Calculated properties

* trigonal SrMgZn₂Ge₂ [No. 164], neutral germanium interstitial, 24-atom supercell: AM05 density of states within about 0.4 eV of the Fermi level 0.278 states/eV per atom
* T2-Ta5B2Si [I4/mcm], neutral Ta vacancy (9-fold site), 32-atom cell: SCAN+rVV10 density of states within about 0.4 eV of the Fermi level 0.352 states/eV per atom
* trigonal W₂MoAl₃N₆ [No. 156], neutral missing tungsten atom (site 1 of 2), 48-atom supercell: LDA (remark: doubtful: the cells may differ in a second way, such as a distortion that only some of them made, so their differences needn't come from the stated change) density of states within about 0.4 eV of the Fermi level 0.414 states/eV per atom, net spin moment of the cell 0.000 μB, largest spin moment on one atom 0.000 μB
* Ca2RhPt3Si4 [P-4m2], neutral Pt vacancy (4-fold site), 40-atom cell: r²SCAN+SOC density of states within about 0.4 eV of the Fermi level 0.396 states/eV per atom
* CrAl5 [C2/c], Mo substituting for Cr, 1 in 6: r²SCAN density of states within about 0.4 eV of the Fermi level 0.334 states/eV per atom
* hexagonal ScRuGa [No. 189], neutral missing scandium atom, 27-atom supercell: rMS-RPBEl density of states within about 0.4 eV of the Fermi level 0.550 states/eV per atom
* rhombohedral Ba₂Pt₆GaGe [No. 166], neutral platinum interstitial, 30-atom supercell: r²SCAN density of states within about 0.4 eV of the Fermi level 0.377 states/eV per atom
* trigonal Ti₆AuAs₂ [No. 157], neutral carbon interstitial defect, 27-atom supercell: optB88-vdW density of states within about 0.4 eV of the Fermi level 0.765 states/eV per atom